At the DD-PBE0 on HSE06 geometries level, Ti-site Mg neighboring a H interstitial defect in anatase titanium(IV) oxide (space group I41/amd, #141) (charge 0, spin 1/2, about Cs symmetry, nucleus: H with 1 O at 0.97 Å, part of the defect, 4.58 Å from the atom with the most spin) (remark: this charge is never the stable one) shows an isotropic ¹H hyperfine coupling a of -0.01 MHz, an axial ¹H hyperfine coupling b (A∥ = a + 2b) of 0.70 MHz and a net spin on the atom (in its Voronoi cell) of 0.000 electrons.